First-principles data

Calculations on KCr3S5 (space group C2/m) with PBE yield a mean atomic volume of 18.9 Å³/atom.
Calculations on LiHS (lithium hydrosulfide) (space group I222) with r2SCAN yield a net magnetization of 0.00 μ_B/atom.
With r2SCAN, we obtain for BaVO3 (space group Pm-3m) a D_calc of 6.44 g/cm3, a cohesive energy Ec of 6.00 eV atom⁻¹ and a total DOS at the Fermi energy of 0.295 per eV per atom.
Calculations on CsNaSiF6 (space group F-43m) with r2SCAN0 yield a calculated bandgap energy of 10.62 eV.
Calculations on Heusler YPd2Bi with HSE06 yield a calculated bandgap energy of 0.00 eV.
Calculations on BaCuScS3 (space group Cmcm) with r2SCAN yield a D_calc of 4.43 g/cm3, a formation energy with respect to competing phases of -75 meV per atom and a cohesive energy Ec of 5.03 eV atom⁻¹.
Calculations on Na3LuI6 (space group C2) with r2SCAN+rVV10 yield a net magnetization of 0.00 μ_B/atom.
With r2SCAN+U, we obtain for TlVF4 (space group P2_1/m) a D_calc of 5.74 g/cm3 and a formation energy with respect to competing phases of 14 meV per atom.